Calculated properties

| compound | symmetry | case | method | remark | result | experiment |
|---|---|---|---|---|---|---|
| Be2Al3BS8 | C2, No. 5 | - | r2SCAN | - | density 2.44 g/cm³; energy above competing phases 54 meV/atom; cohesive energy 4.49 eV/atom | - |
| Cu3AsSe3S | Cm | - | r2SCAN | - | calculated band gap 0.00 eV | - |
| NbSI2 | C2 | - | G0W0 with spin-orbit coupling | - | calculated band gap 1.39 eV | - |
| MgSi11C11(11-20) surface | P3m1, No. 156 | - | PBEsol | - | surface energy 3.03 J/m2 | - |
| orthorhombic SnSe | Pnma, No. 62 | - | r2SCAN | - | shear modulus 16 GPa; Young's modulus 39 GPa | shear modulus 16 GPa (α), Young's modulus 39 GPa (α) |
| Rh2Si | Pnma, No. 62 | - | r2SCAN | - | calculated band gap 0.00 eV | - |
| AgAl3 | Pm-3m, No. 221 | - | r2SCAN | - | bulk modulus 94 GPa | - |
| Ni2CrMoO8 | Amm2, No. 38 | gap: G0W0, wavelength: 193, period: 100, width: 30, height: 150 | Meep, on r2SCAN with the gap of VASP's G₀W₀@r2SCAN | - | wire-grid extinction ratio at 193 nm 53.6 dB; wire-grid transmittance at 193 nm 28 % | - |
| Na7Ca2Pd | P4/mmm, No. 123 | - | r2SCAN | - | contrast of the reflectance between polarisations at 633 nm 3 points; mean ε2 of the transitions between bands from 800 to 2500 nm 11.9; mean absorption of a small sphere in water from 700 to 1350 nm 1.9 μm² per μm³; mean absorption of a small sphere in water from 400 to 700 nm 115.9 μm² per μm³ | - |
| Mg5SiO4 | R-3m, No. 166 | - | r2SCAN | - | volume 10.8 Å³/atom | - |
| YAgSe2 | P3m1, No. 156 | - | r2SCAN | - | volume 26.4 Å³/atom | - |
| Mg2HgZnSb4 | P21 | (001) surface | r2SCAN | - | ionization potential 4.55 eV | - |
| Co2Be6B | P-62m | - | r2SCAN | - | calculated band gap 0.00 eV | - |
| Ti3Zn4Al5 | Pmmm, No. 47 | - | r2SCAN | - | bulk modulus 116 GPa | - |
| Sc3Se2S2 | C2/m, No. 12 | - | r2SCAN | - | density 3.97 g/cm³; energy above competing phases 2 meV/atom; states at Fermi level 0.29 per eV per atom | - |
| RuTeSe | Pmn21, No. 31 | - | HSE06 | - | calculated band gap 1.34 eV | - |
| K2Li4Lu4O9 | C2/m | - | HSE06 | - | static dielectric constant 13.8 | - |
| Ga2Te3(1 0 5) surface | I-42d, No. 122 | - | r2SCAN+rVV10 | - | surface energy 0.49 J/m2 | - |
| Cu3ZnMnS5(11-20) surface | R3m, No. 160 | - | r2SCAN | - | work function 5.89 eV | - |
| ZrRuOsSn | F-43m, No. 216 | - | r2SCAN+rVV10 | - | formation energy -0.49 eV/atom | - |
| Sn2P2S6 | R-3, No. 148 | - | HSE06+D3 | - | calculated band gap 2.02 eV | - |
| MnAlSi | Fdd2, No. 43 | - | HSE06 | without spin-orbit coupling | complexity factor of the holes in HSE06 2.7; hole mass in HSE06, in the lightest direction 0.34 mₑ; hole mass in HSE06, in the heaviest direction 1.28 mₑ; least vertical distance from the holes' band to the next, near its edge, in HSE06 0.86 eV; assured complexity factor of the holes in HSE06 2.7; assured density-of-states mass of the holes in HSE06 0.88 mₑ | - |
| Ag2CdSiS4 | I-42m, No. 121 | - | r2SCAN | or more | hole mass in the heaviest direction 50 mₑ | - |
| Re2IrAl2 | I4/mmm, No. 139 | - | r2SCAN, with independent particles | - | film's extinction coefficient k at 193 nm 2.21; film's refractive index n at 193 nm 2.02; thickness for an optical density of 3 at 193 nm 48 nm | - |